{"formula": "PbAl2ZrO6", "sg": "R32", "xc": "GGA-PBEsol", "hole effective mass mh* harmonically averaged over directions [m_e]": 1.229}
{"formula": "CsRbCl2", "sg": "P4/mmm, No. 123", "xc": "GGA-PBE", "lowest optical phonon frequency at Γ (imaginary shown as negative) [cm-1]": 33.77, "average high-frequency dielectric constant": 2.672}
{"formula": "AuAg2Bi2", "sg": "Cmce", "xc": "r²SCAN", "density of states within about 0.2 eV of the Fermi energy [states/eV per atom]": 0.419}
{"formula": "molybdic anhydride (MoO3)", "case": "nanosheet, biaxial in-plane strain ε = +0.8%", "xc": "GGA-PBE", "E_vac − E_VBM [eV]": 8.55}